ωB97M-V/SMD//B3LYP-D4 run on Si–N bond cleavage in the silicon nitride cluster model Si(OH)F2-NHSiH3 by HF with HCl in aqueous solution, 3 additional explicit water molecules, 1 M preassociated etchant, associative pathway (remark: this method missed its lab check; no saddle was found, so a constrained structure stands in for it) finished: Gibbs free energy change ΔG on going from the separated reactants to the second TS (Si–N scission) at 25 °C = -8.9 kJ mol⁻¹
rev-vdW-DF2 run on substitutional Ir at the Ni site 1.4 Å below the Al-terminated NiAl(100) surface (remark: this method missed its lab check on pure metals; the clean slab may be magnetic) finished: substitution energy of Ir for Ni relative to solid Ir and ferromagnetic bulk Ni = -0.54 eV
RPBE ΔSCF on r2SCAN+rVV10 geometries run on adsorbate-free Ta (110) facet, N atom (bonded to 2 C and Si, and to Ta of the surface; one of 2 alike) of intact adsorbed SiMe2(NMe2)2, adsorbed at an areal density of 0.81/nm² (remark: its lab check passed, but had no case like this; at best metastable, as a reacted form is lower) finished: N 1s binding energy (referenced to the Fermi level, calibrated to one measured line) = 399.97 eV
r2SCAN+rVV10//rev-vdW-DF2 run on the reaction Ta(NH2)(Cp)* → Ta(NH2)* + (Cp)* on N-terminated ε-TaN(10-11) (remark: the same calculation in rev-vdW-DF2 missed its lab check; the saddle has no imaginary mode on a rigid slab; the surface itself rearranges) finished: ETS − EIS, with the adsorbed reactant as initial state = 2.53 eV
RPBE//r2SCAN+rVV10 run on HfF4 in amorphous form, reaction Hf* + 4 F* + 4 HNMe2(g) → Hf vacancy + Hf(NMe2)4(g) + 4 HF(g) at a top Hf atom (originally bonded to 6 F), 1.39 nm² surface cell (remark: r2SCAN+rVV10 missed its lab check on which materials etch; one site of one small amorphous model) finished: ΔE_rxn per atom removed (overall reaction) = 5.92 eV
LAK on r2SCAN geometries run on amorphous In-Zn-O with In:Zn = 5:1, In atom (bonded to 5 O; to 4 O without the defect; 3.43 Å from the defect) at interstitial H (charge +1; as a hydroxyl; nearest metals In at 2.6 Å, In at 2.7 Å, In at 2.8 Å, In at 2.9 Å and In at 3.0 Å) (remark: such values missed their lab check, which had only other elements; a learned potential made the glass) finished: ¹¹⁵In nuclear quadrupole coupling constant (C_Q) = 301 MHz
rev-vdW-DF2 run on H2 adsorbed on Al-terminated RuAl(100) precovered with 5.6 Cl per nm², surface cell area 1.07 nm² (remark: the search may have missed a lower arrangement of the layer) finished: length of the H–H bond in the adsorbed state = 0.77 Å
LAK on r2SCAN geometries run on amorphous In-Ga-Zn-O (In:Ga:Zn = 3:1:1), Ga atom (neighbours O at 1.86, 1.88, 1.95, 1.97 and 2.12 Å; nearest metal In at 2.97 Å; 2.2 Å from the defect) at an O vacancy (charge +2; the missing O was bonded to 1 In and 2 Ga; nearest metals Ga at 2.1 Å, Ga at 2.2 Å, In at 2.8 Å, In at 3.4 Å and In at 3.5 Å) (remark: such values missed their lab check; a learned potential made the glass) finished: NQCC C_Q for Ga-71 = 20.5 MHz, quadrupole asymmetry parameter η = 0.51
r2SCAN+rVV10 with HSE06 band edges run on stibnite Sb2S3 (Pnma), interstitial Si (remark: a lower state may be missing; such peaks were too low in GaN) finished: PL peak position for radiative hole capture by the +3 charge state = 0.69 eV
optB86b-vdW on r2SCAN geometries run on Ta2C (P-3m1), Rh interstitial defect (Rh(i)) (remark: not checked against measurements) finished: dissolution energy of Rh, referenced to bulk Rh = 4.91 eV
ωB97M-V//ωB97X-D3(BJ) run on the product complex of the gas-phase ligand exchange ReF6 + AlCl3 → ReClF5 + AlCl2F, doublet (remark: not checked against measurements; strong spin-orbit coupling is left out) finished: relative enthalpy ΔH at 298 K (isolated reactants taken as zero) = -72.3 kJ mol⁻¹
rev-vdW-DF2 run on SiHI2 adsorbed on Si-terminated IrSi(011) (axes b < a < c) precovered with 2.5 CH2CHCH2 per nm², 1.57 nm² cell (remark: this method missed its lab check on clean surfaces; the layer rearranges into a higher form than its reference, and a lower one may exist) finished: formation energy w.r.t. HI(g) + SiH4(g) + H2(g) = -2.97 eV